First-principles data

[r2SCAN+rVV10] MFM capacitor at 0 V (ferroelectric: Pca21 Hf0.5Zr0.5O2 (111), both electrodes: Rh (111)), 6 cation planes thick, ordered alloy, fcc Rh strained to fit the film, abrupt single-domain model, polarization counted from cubic fluorite, with 1/2 O removed and 1/2 F added for each outermost cation at its top interface, polarized away from the top interface, at the interface that the polarization points toward (remark: not checked against measurements): 2D density of O(film)···Rh(electrode) close contacts = 6.6 per nm², min. contact length (film O to electrode Rh) = 2.01 Å, interatomic distance averaged over O(film)···Rh(electrode) contacts = 2.07 Å, 2D density of Zr(film)···Rh(electrode) close contacts = 17.7 per nm², min. contact length (film Zr to electrode Rh) = 2.85 Å, interatomic distance averaged over Zr(film)···Rh(electrode) contacts = 3.35 Å